{"formula": "low-density a-InGaZnO4 model with ρ = 5.24 g·cm⁻³", "case": "Zn atom (bonded to 4 O at 1.89 to 2.10 Å), defect-free quenched configuration #1", "xc": "r2SCAN", "remark": "such values missed their lab check; a learned potential made the glass", "quadrupole coupling C_Q of ⁶⁷Zn [MHz]": -25.7, "field-gradient asymmetry η": 0.62}
{"formula": "amorphous In-Ga-Zn oxide (In:Ga:Zn = 1:1:4)", "case": "Zn atom (bonded to 4 O; 3.78 Å from the defect) at an O vacancy holding one H (charge -1; as H on metal; the missing O was bonded to 1 Ga and 2 Zn; nearest metals Zn at 1.6 Å, Zn at 1.7 Å, Zn at 2.1 Å, Zn at 2.2 Å and Zn at 3.3 Å)", "xc": "LAK on r²SCAN geometries", "remark": "such values missed their lab check; a learned potential made the glass; it may ionize in a larger cell; metals trap two of the electrons, and in HSE06 such forms are almost never as stable as charge +1; includes a lasting rearrangement of the glass", "quadrupole coupling C_Q of ⁶⁷Zn [MHz]": -21.9}